Simulation summary

Task: estimate the DFT (PBEsol) result for epsilon-dititanium nitride(001) surface (7.5 Å film).
Answer: γ_surf 3.0 J m⁻²

Task: estimate the hybrid DFT (HSE06) result for U2Ir2Tl intermetallic (space group P4/mbm).
Answer: calculated electronic band gap 0.0 eV

Task: estimate the HSE06+D3 result for a sheet of MnS6F2 (space group C2/m) (2 layers) (remark: not the ground state).
Answer: E_vac − E_VBM 6.3 eV

Task: estimate the DFT (PBEsol) result for neutral scandium on the tin site (Sc_Sn) in MgSc2Sn2 intermetallic (space group P4/mbm) (30-atom cell).
Answer: DOS near EF (about ±0.4 eV) 0.670 states/eV per atom

Q: What does DFT (PBEsol) give for NaLi3Mn2Br4Cl4 (space group Pm)?
A: The magnetization M is 0.7 μB/atom.

Task: estimate the hybrid DFT (HSE06) result for Si8CGe7 (space group Cm).
Answer: calculated energy gap between occupied and unoccupied states 0.158 eV

Q: What does DFT (r2SCAN) give for strontium copper bismuth sulfide (SrCuBiS3) (space group P2_1/m)?
A: The separation of the closest pair of atoms is 2.371 Å.

Task: estimate the DFT (r2SCAN) result for zinc hafnium tin oxide (Zn4Hf3SnO12) (space group P-1) (remark: doubtful: the cell and its end members may not have kept one structure).
Answer: mixing energy relative to ZnHfO3 and ZnSnO3 in the Pnma structure -0.090 meV per atom

Task: estimate the DFT (r2SCAN) result for TlCO2H(001) surface (space group Pnna) (8.7 Å film).
Answer: γ_surf 0.3 J m⁻²

Q: What does DFT (r2SCAN) give for a neutral indium vacancy (V_In) (site 1 of 4) in scandium indium gallium nitride (ScIn4GaN6) (space group Cm) (36-atom cell)?
A: The total spin moment ms of the cell is 3 μB and the maximum local spin moment is 0.690 μB.

Q: What does DFT (LDA) give for the (100) surface of BaZnTiSe4 (space group P4/nbm) (12.2 Å film) (remark: doubtful: it includes the strain energy of another functional's geometry)?
A: The γ_surf is 0.3 J m⁻².

Q: What does TASK give for SrHOBr (space group C2/m)?
A: The calculated largest spacing between adjacent energy levels near the Fermi level is 7.361 eV and the calculated energy gap between occupied and unoccupied states is 7.361 eV.

Task: estimate the HSE06+D3(BJ) result for a niobium substitutional on hafnium (Nb_Hf) in Hf2PSe2 (space group R-3m) (1 in 14).
Answer: ΔE_sub 1.3 eV

Task: estimate the TASK result for an atomically thin sheet of NbPtS2Se2 (space group Pm) (3 layers).
Answer: DOS near EF (about ±0.2 eV) 0.512 states/eV per atom

Task: estimate the r2SCAN+rVV10 result for the (10-10) surface of Fe3Al2Si (space group P63/mmc) (4.1 Å film).
Answer: electron work function 4.5 eV

Q: What does r2SCAN+SOC give for Ta2W4Mo intermetallic (space group Cm)?
A: The DOS near EF (about ±0.2 eV) is 0.369 states/eV per atom.